Compound & Symmetry & System & Functional & Result & experiment \\
\hline
Co6 Fe1 Ge1 & P-6m2 & - & LDA & elastic stiffness coefficient c13 142.1 GPa; elastic stiffness coefficient c33 420.7 GPa; elastic stiffness coefficient c44 82.30 GPa; maximum site-projected spin moment 2.095 Bohr magnetons; magnetocrystalline anisotropy energy (MAE, easy axis positive) -0.117 meV per atom; K_u -1.822 MJ/m³ & - \\
NbRuGe & P-6m2 & - & PBEsol & elastic stiffness coefficient c13 100.6 GPa; elastic stiffness coefficient c33 392.6 GPa; elastic stiffness coefficient c44 69.88 GPa; isotropic Poisson ratio (VRH) 0.319; isotropic aggregate V_P 6.005 km/s; transverse elastic wave velocity in the polycrystal 3.094 km/s & - \\
Ag3 Cs2 Fr1 Sb2 & R-3m & - & r²SCAN & elastic stiffness coefficient c13 13.02 GPa; elastic stiffness coefficient c33 33.03 GPa; elastic stiffness coefficient c44 9.50 GPa; isotropic Poisson ratio (VRH) 0.320; isotropic aggregate V_P 2.191 km/s; transverse elastic wave velocity in the polycrystal 1.126 km/s & - \\
Ag1 Ta1 & P4/mmm & - & PBEsol & elastic stiffness coefficient c13 159.0 GPa; elastic stiffness coefficient c33 215.5 GPa; elastic stiffness coefficient c44 98.73 GPa; isotropic Poisson ratio (VRH) 0.382; isotropic aggregate V_P 4.102 km/s; transverse elastic wave velocity in the polycrystal 1.790 km/s & - \\
Cl1 P1 Te1 & P3m1 & - & rev-vdW-DF2 & elastic stiffness coefficient c13 19.45 GPa; elastic stiffness coefficient c33 40.94 GPa; elastic stiffness coefficient c44 17.77 GPa; isotropic Poisson ratio (VRH) 0.242 & - \\
Al1 Fe6 Si1 & P4/mmm & - & r²SCAN & elastic stiffness coefficient c13 145.7 GPa; elastic stiffness coefficient c33 205.1 GPa; elastic stiffness coefficient c44 128.5 GPa; maximum site-projected spin moment 2.621 Bohr magnetons; isotropic Poisson ratio (VRH) 0.313 & - \\
Co2 Ga4 Ir1 Pd1 & R-3m & - & PBEsol & elastic stiffness coefficient c13 136.7 GPa; elastic stiffness coefficient c33 300.2 GPa; elastic stiffness coefficient c44 48.18 GPa; maximum site-projected spin moment 0.682 Bohr magnetons; isotropic Poisson ratio (VRH) 0.367; isotropic aggregate V_P 4.858 km/s & - \\
K1 Rh1 S2 & R3m & - & r²SCAN & elastic stiffness coefficient c13 39.73 GPa; elastic stiffness coefficient c33 104.2 GPa; elastic stiffness coefficient c44 32.40 GPa; isotropic Poisson ratio (VRH) 0.274; isotropic aggregate V_P 5.367 km/s; transverse elastic wave velocity in the polycrystal 2.995 km/s & - \\
WOs2Ni & P4/mmm & - & PBEsol & elastic stiffness coefficient c13 280.8 GPa; elastic stiffness coefficient c33 512.2 GPa; elastic stiffness coefficient c44 229.4 GPa; isotropic Poisson ratio (VRH) 0.276; isotropic aggregate V_P 5.605 km/s; transverse elastic wave velocity in the polycrystal 3.117 km/s & - \\
Fe2 Ni1 Pt1 Sn4 V4 & I-4 & - & r²SCAN & elastic stiffness coefficient c13 111.3 GPa; elastic stiffness coefficient c33 260.3 GPa; elastic stiffness coefficient c44 46.10 GPa; isotropic Poisson ratio (VRH) 0.353; isotropic aggregate V_P 5.175 km/s; transverse elastic wave velocity in the polycrystal 2.466 km/s & - \\
Ir1 Rb1 S2 & P63/mmc & - & HSE06 & elastic stiffness coefficient c13 40.47 GPa; elastic stiffness coefficient c33 96.27 GPa; elastic stiffness coefficient c44 33.81 GPa; isotropic Poisson ratio (VRH) 0.262; isotropic aggregate V_P 4.460 km/s; transverse elastic wave velocity in the polycrystal 2.534 km/s & - \\
Si2 V1 & I4/mmm & - & PBEsol & elastic stiffness coefficient c13 93.30 GPa; elastic stiffness coefficient c33 422.8 GPa; elastic stiffness coefficient c44 210.6 GPa; isotropic Poisson ratio (VRH) 0.203 & Si2 V1 (P6222): Poisson's ratio = 0.167 \\
Al1 Cu1 Ni2 & P4/mmm & - & HSE06 & elastic stiffness coefficient c13 158.4 GPa; elastic stiffness coefficient c33 212.4 GPa; elastic stiffness coefficient c44 134.0 GPa; isotropic Poisson ratio (VRH) 0.304; isotropic aggregate V_P 6.051 km/s; transverse elastic wave velocity in the polycrystal 3.213 km/s & - \\
Ta4ZrFe5 & P4/mmm & at 6 GPa & r²SCAN & elastic stiffness coefficient c13 146.7 GPa; elastic stiffness coefficient c33 355.5 GPa; elastic stiffness coefficient c44 76.53 GPa; maximum site-projected spin moment 1.488 Bohr magnetons; isotropic Poisson ratio (VRH) 0.323; isotropic aggregate V_P 5.116 km/s & - \\
C1 Nb1 & P-6m2 & - & r²SCAN & elastic stiffness coefficient c13 136.9 GPa; elastic stiffness coefficient c33 713.6 GPa; elastic stiffness coefficient c44 34.67 GPa; isotropic Poisson ratio (VRH) 0.345 & C1 Nb1 (fcc, Fm-3m): Poisson's ratio = 0.21 \\
Co1 Ni3 & P4/nmm & - & PBEsol & elastic stiffness coefficient c13 190.6 GPa; elastic stiffness coefficient c33 322.3 GPa; elastic stiffness coefficient c44 157.5 GPa; maximum site-projected spin moment 1.666 Bohr magnetons; isotropic Poisson ratio (VRH) 0.294; isotropic aggregate V_P 6.394 km/s & Co1 Ni3 (Fm-3m): ordered moment = 1.9 μB (for Co, neutron diffraction) \\
Ag2ZnSiTe4 & I-4 & - & vdW-DF-C09 & elastic stiffness coefficient c13 49.23 GPa; elastic stiffness coefficient c33 62.40 GPa; elastic stiffness coefficient c44 17.36 GPa; isotropic Poisson ratio (VRH) 0.387; isotropic aggregate V_P 3.537 km/s; transverse elastic wave velocity in the polycrystal 1.518 km/s & - \\
InAlPAs & P3m1 & - & optB88-vdW & elastic stiffness coefficient c13 31.04 GPa; elastic stiffness coefficient c33 134.5 GPa; elastic stiffness coefficient c44 27.35 GPa; isotropic Poisson ratio (VRH) 0.273; hardness (Vickers, empirical estimate) 5.036 GPa; isotropic aggregate V_P 5.092 km/s & - \\
Sr2AgO2I & R-3m & - & PBEsol & elastic stiffness coefficient c13 30.92 GPa; elastic stiffness coefficient c33 83.57 GPa; elastic stiffness coefficient c44 14.76 GPa; median energy of optical transitions 6.530 eV; isotropic Poisson ratio (VRH) 0.336; isotropic aggregate V_P 3.832 km/s & - \\
Li2ZrBr6 & P-31m & - & rev-vdW-DF2 & elastic stiffness coefficient c13 5.04 GPa; elastic stiffness coefficient c33 24.72 GPa; elastic stiffness coefficient c44 5.41 GPa; isotropic Poisson ratio (VRH) 0.249 & - \\
Co4 In3 Li1 & P4/mmm & - & PBEsol & elastic stiffness coefficient c13 104.8 GPa; elastic stiffness coefficient c33 220.7 GPa; elastic stiffness coefficient c44 72.85 GPa; maximum site-projected spin moment 1.157 Bohr magnetons; isotropic Poisson ratio (VRH) 0.355; isotropic aggregate V_P 4.503 km/s & - \\
Fe2AlSi & P4/mmm & - & HSE06 & elastic stiffness coefficient c13 128.0 GPa; elastic stiffness coefficient c33 444.4 GPa; elastic stiffness coefficient c44 154.0 GPa; isotropic Poisson ratio (VRH) 0.227; isotropic aggregate V_P 8.329 km/s; transverse elastic wave velocity in the polycrystal 4.952 km/s & - \\
Bi2 Hf1 O6 Sn1 & R3 & - & PBEsol & elastic stiffness coefficient c13 45.04 GPa; elastic stiffness coefficient c33 58.95 GPa; elastic stiffness coefficient c44 23.11 GPa; isotropic Poisson ratio (VRH) 0.392; isotropic aggregate V_P 3.323 km/s; transverse elastic wave velocity in the polycrystal 1.401 km/s & - \\
Al4 As2 Ga1 Sb3 & I-4m2 & - & PBEsol & elastic stiffness coefficient c13 44.50 GPa; elastic stiffness coefficient c33 88.46 GPa; elastic stiffness coefficient c44 40.23 GPa; isotropic Poisson ratio (VRH) 0.271; hardness (Vickers, empirical estimate) 4.845 GPa; isotropic aggregate V_P 4.859 km/s & - \\
Al2 Mn1 V1 & P4/mmm & - & PBEsol & elastic stiffness coefficient c13 127.9 GPa; elastic stiffness coefficient c33 136.6 GPa; elastic stiffness coefficient c44 135.0 GPa; maximum site-projected spin moment 2.288 Bohr magnetons; isotropic Poisson ratio (VRH) 0.292; isotropic aggregate V_P 6.838 km/s & - \\
Rb1 Se4 Ta1 Tl2 & I-42m & - & r²SCAN & elastic stiffness coefficient c13 7.58 GPa; elastic stiffness coefficient c33 32.00 GPa; elastic stiffness coefficient c44 2.53 GPa; isotropic Poisson ratio (VRH) 0.364; isotropic aggregate V_P 2.089 km/s; transverse elastic wave velocity in the polycrystal 0.965 km/s & - \\
CsScTe2 & P63/mmc & - & PBEsol & elastic stiffness coefficient c13 20.75 GPa; elastic stiffness coefficient c33 64.29 GPa; elastic stiffness coefficient c44 21.38 GPa; isotropic Poisson ratio (VRH) 0.258; isotropic aggregate V_P 3.296 km/s; transverse elastic wave velocity in the polycrystal 1.883 km/s & - \\
Se2 Sn1 & R-3m & - & vdW-DF-cx & elastic stiffness coefficient c13 15.55 GPa; elastic stiffness coefficient c33 24.15 GPa; elastic stiffness coefficient c44 7.80 GPa; isotropic Poisson ratio (VRH) 0.266 & - \\
NiAs-type NbS & - & started as NiAs type & PBEsol & elastic stiffness coefficient c13 151.1 GPa; elastic stiffness coefficient c33 374.4 GPa; elastic stiffness coefficient c44 190.6 GPa; isotropic Poisson ratio (VRH) 0.265; isotropic aggregate V_P 7.119 km/s; transverse elastic wave velocity in the polycrystal 4.025 km/s & - \\
γ-TiAl & P4/mmm & - & r²SCAN & elastic stiffness coefficient c13 88.56 GPa; elastic stiffness coefficient c33 183.7 GPa; elastic stiffness coefficient c44 123.9 GPa; isotropic Poisson ratio (VRH) 0.238; isotropic aggregate V_P 7.599 km/s; transverse elastic wave velocity in the polycrystal 4.453 km/s & TiAl (γ, P4/mmm): Poisson's ratio = 0.238 \\
LiHf2N3 & P-3m1 & - & PBEsol & elastic stiffness coefficient c13 40.31 GPa; elastic stiffness coefficient c33 199.9 GPa; elastic stiffness coefficient c44 50.44 GPa; isotropic Poisson ratio (VRH) 0.242; isotropic aggregate V_P 5.226 km/s; transverse elastic wave velocity in the polycrystal 3.048 km/s & - \\
Cr1 Cu1 V2 & P4/mmm & - & PBEsol & elastic stiffness coefficient c13 194.9 GPa; elastic stiffness coefficient c33 267.8 GPa; elastic stiffness coefficient c44 101.5 GPa; isotropic Poisson ratio (VRH) 0.356; isotropic aggregate V_P 6.416 km/s; transverse elastic wave velocity in the polycrystal 3.035 km/s & - \\